First-principles data

compound, space group, system, method, volume [Å³ per atom]
CsCl-type CaHg, Pm-3m, -, PBEsol, 25.8
tetragonal Al1 Ba1 Ca2 F1 O4, I4/mcm, -, HSE06, 13.4
monoclinic Cd1 O8 P2 Ti1, C2/m, -, r²SCAN, 12.1
tetragonal Ge1 La1 Mn2 Si1, I4mm, spins alternating (001) planes, PBEsol, 17.0
Al5N2P2Sb, R3m, -, SevenNet-0 (machine-learned potential), 17.4
monoclinic Bi3 O16 Sb1 V4, P2, -, PBEsol, 13.0
Ba4Mg3Al, P4/mmm, -, r²SCAN, 40.3
orthorhombic Cd2 S1 Se2 Te1 Zn2, Amm2, -, vdW-DF-C09, 26.2
triclinic Ag6 Au2 Mn1, P-1, +1% uniaxial strain along [100], PBEsol, 16.5
orthorhombic S2 Tl2 Zn1, Ibam, -, r²SCAN, 26.3
Ag2HgSnS2Se2, Amm2, -, PET-OMat-S (machine-learned potential), 27.2
orthorhombic Ag1 Cd2 Mg1 Te4, Ama2, -, SOGGA, 32.5